First-principles data

According to DFT-PBEsol, CPbSnTi [Pmm2] (at 1 GPa) has an average DOS within approximately ±0.2 eV of the Fermi level of 0.584 states/eV per atom.

According to revPBE, HfZrNi6 [P-6m2] (+3% uniaxial strain along [11-20], other dimensions held) has an average DOS within approximately ±0.2 eV of the Fermi level of 0.267 states/eV per atom.

At the PBE+D4 level, GaNaOTe [R3m] (at 2 GPa) shows an average DOS within approximately ±0.2 eV of the Fermi level of 0.567 states/eV per atom.

At the r2SCAN+rVV10 level, ZrVN2 [R-3m] (at 2 GPa) shows an average DOS within approximately ±0.2 eV of the Fermi level of 0.481 states/eV per atom and a mean Fermi velocity ⟨vF⟩ of 4.331 10⁵ m/s.